First-principles data

compound; space group; system; method; remark; result
(101)-oriented alpha-cristobalite SiO2 with 4.9 Q3 Si-OH surface sites per nm²; -; "band of the skeletal bend at W bonded to five F and O (mixed with the torsion of OH bonded to Si; one mode per cell) at the reacting site after the step O-SiMe3* + WF6 → O-WF5* + SiMe3F (earlier: SiMe3(NMe2) binds at O-H and loses NMe2 as HNMe2), cell area 1.6 nm²"; rev-vdW-DF2; "such values missed their lab check in r2SCAN+rVV10; the product may have lower forms; less sure, as it couples to atoms that were held"; harmonic wavenumber 296 cm^-1
H–Si(100)(2×1) with one Si–H bond per dimer atom; -; loss peak (mostly the Si-H stretch of SiH bonded to three Si) in the infrared difference spectrum (after less before, reacting groups only, field normal to the surface, 20 cm-1 line width) of the step Si-H* + B2H6 → Si-B2H5* + H2, cell area 1.2 nm²; r2SCAN+rVV10; the product may have lower forms; harmonic wavenumber 2156 cm^-1
zircon-type hafnium silicate; -; complex formed by B replacing Si and an O vacancy, charge +1, Cs symmetry, local vibrational mode: the 2nd highest of 3; DFT (r2SCAN); "its lab check passed, but had no case like this; may lie within the host's longitudinal optical band"; "harmonic wavenumber 1158 cm^-1; mode wavenumber in the harmonic approximation (defect B as B-10 rather than B-11) 1193 cm^-1"
gallium arsenide (GaAs); -; complex formed by B replacing Ga and O replacing As, charge -1, Cs symmetry, local vibrational mode: the highest of 4, mainly a stretch of O-B; RPBE at r2SCAN's lattice; -; harmonic wavenumber for a supercell of 64 lattice sites with single-k-point sampling 1210 cm^-1
InGaZnO4 (amorphous, surface OH: 6.9 nm⁻²); -; "band of the bend of OH bonded to Ga and In (the lower in wavenumber of 2 such; one mode per cell) at the reacting site before the step O-ZrCl3* + H2O → O-ZrCl2(OH)* + HCl (earlier: ZrCl4 binds at O-H and loses Cl as HCl), cell area 1.2 nm²"; r2SCAN+rVV10; "such values missed their lab check in r2SCAN+rVV10; one small patch, and a learned potential made the glass; other bonds also changed, which the equation doesn't show; less sure, as it couples to atoms that were held"; "harmonic wavenumber 775 cm^-1; ν̃_harm with H replaced by ²H 561 cm^-1"
a-Si3N4 surface model with NH2 and NH terminations (areal densities of 4.3 and 4.3 nm⁻², respectively); -; band of the N-H stretch of NH bonded to Hf and Si (one mode per cell) at the reacting site after the step N-H* + Hf(NMe2)4 → N-Hf(NMe2)3* + HNMe2, cell area 1.2 nm²; DFT-PBEsol; "such values missed their lab check in r2SCAN+rVV10; one small patch, and a learned potential made the glass; the product may have lower forms"; harmonic wavenumber 3385 cm^-1
monoclinic hafnia; -; complex formed by Mg replacing Hf and S replacing O, charge +2, at a 3-fold site of O, C1 symmetry, local vibrational mode: the highest of 2, mainly a stretch of O-S; PBEsol at r2SCAN's lattice; its lab check passed, but had no case like this; harmonic wavenumber 904 cm^-1
indium phosphide (InP); -; complex formed by Be replacing In and a P-on-In antisite defect, charge +1, Cs symmetry, local vibrational mode: the 12th highest of 14 found about its light atoms, in a phonon gap; DFT (r2SCAN); "its lab check passed, but had no case like this; further local modes may be missing; the cell may be too small"; harmonic wavenumber 219 cm^-1
H–Ge(100)(2×1) with one Ge–H bond per dimer atom; -; "band of the antisymmetric Hf-N stretch of N bonded to two C and Hf (mixed with the N-C stretch of CH2 bonded to C and N; one mode per cell) at the reacting site after the step Ge-H* + Hf(NEtMe)4 → Ge-Hf(NEtMe)3* + HNEtMe, cell area 1.3 nm²"; DFT-PBEsol; the product may have lower forms; harmonic wavenumber 503 cm^-1
gallium nitride (GaN); -; complex formed by Be replacing Ga and P replacing N, charge +1, C1 symmetry, local vibrational mode: the 7th highest of 8, in a phonon gap; DFT (r2SCAN); its lab check passed, but had no case like this; harmonic wavenumber 422 cm^-1
Ru(0001), with a quarter layer of O in hcp hollows (2×2); -; "band of the rock of CH3 bonded to three Ru (the lower in wavenumber of 2 such; one mode per cell) at the reacting site after the step AlMe3 → AlMe2* + Me*, cell area 1.0 nm²"; DFT-PBEsol; "such values missed their lab check in r2SCAN+rVV10; the product may have lower forms"; harmonic wavenumber 549 cm^-1
zinc-blende ZnS(110), with one H2S for each top Zn, a third of them split into SH and H; -; "band of the Hf-Cl stretch of Cl bonded to Hf (mixed with the Zn-S stretch of SH bonded to Hf and Zn; one mode per cell) at the reacting site after the step S-H* + HfCl4 → S-HfCl3* + HCl, 1.2 nm² cell"; r2SCAN+rVV10; the product may have lower forms; "harmonic wavenumber 314 cm^-1; ν̃_harm with H replaced by ²H 312 cm^-1"
pristine Mo(110); -; band of the umbrella of CH3 bonded to In and Mo (one mode per cell) at the reacting site after the step InMe3 → InMe2* + Me*, cell area 1.1 nm²; rev-vdW-DF2; "such values missed their lab check in r2SCAN+rVV10; the product may have lower forms"; harmonic wavenumber 1118 cm^-1
cubic Y2O3; Ia-3; Ge on Y's site next to Si on Y's site, charge 0, C1 symmetry, local vibrational mode: the 2nd highest of 4, mainly a stretch of O-Si; HSE06 at r2SCAN's lattice; its lab check passed, but had no case like this; harmonic wavenumber 794 cm^-1
hydroxylated (0001) surface of α-Al2O3 at a bridging OH coverage of 15.3 nm⁻²; -; band of the O-H stretch of hydrogen-bonded OH bonded to two Al (2 modes per cell) at the reacting site after the step O-SiMe3* + TiCl4 → O-TiCl3* + SiMe3Cl (earlier: SiMe3(NMe2) binds at O-H and loses NMe2 as HNMe2), cell area 1.4 nm²; r2SCAN+rVV10; "such values missed their lab check in r2SCAN+rVV10; the product may have lower forms"; "harmonic band position averaged over modes with intensities as weights 3734 cm^-1; ν̃_harm with H replaced by ²H 2717 cm^-1"
pristine Al(111); -; "band of the C-O stretch of CO bonded to Ru (the lower in wavenumber of 2 such; one mode per cell) at the reacting site after the step Ru(dmbd)(CO)3 → Ru(dmbd)(CO)2* + CO* (dmbd = 2,3-dimethylbutadiene), cell area 1.1 nm²"; r2SCAN+rVV10; "such values missed their lab check in r2SCAN+rVV10; the product may have lower forms"; "harmonic wavenumber 1960 cm^-1; ν̃_harm with H replaced by ²H 1960 cm^-1"
pristine Ir(111); -; "band of the bend of IrH bonded to 9 Ir (the higher in wavenumber of 2 such; one mode per cell) at the reacting site before the step Et* + H* → C2H6 (earlier: C2H6 dissociates at a bond to H), cell area 1.0 nm²"; r2SCAN+rVV10; such values missed their lab check in r2SCAN+rVV10; "harmonic wavenumber 467 cm^-1; ν̃_harm with H replaced by ²H 333 cm^-1"
monoclinic zirconium dioxide; -; complex formed by Si replacing Zr and an O vacancy, charge +2, at a 4-fold site of O and a 3-fold site of O, C1 symmetry, local vibrational mode: the 2nd highest of 2; PBEsol at r2SCAN's lattice; "its lab check passed, but had no case like this; may lie within the host's longitudinal optical band"; harmonic wavenumber 803 cm^-1